First-principles data

Q: What does MACE-MPA-0 (machine-learned potential) give for an atomically thin sheet of hafnium disulfide (+0.75% uniaxial strain in its plane, at right angles to a shortest lattice vector) (remark: without LO-TO splitting)?
A: The top zone-centre optical mode is 323 cm-1.